Computed values

InGaZnO₄ (amorphous), In atom (with a share of the trapped electrons; neighbours O at 2.32, 2.37 and 2.51 Å; nearest metal Zn at 3.05 Å; 3.56 Å from the defect) at interstitial H (charge -1; as a hydroxyl; nearest metals Ga at 2.4 Å, In at 2.6 Å, Ga at 2.7 Å, Zn at 2.8 Å and In at 3.3 Å) by r2SCAN (remark: such values missed their lab check, which had only other elements; a learned potential made the glass; it may ionize in a larger cell; metals trap two of the electrons, and in HSE06 such forms are almost never as stable as charge +1) => nuclear quadrupole interaction constant C_Q(¹¹⁵In) 230 MHz, EFG asymmetry parameter η 0.80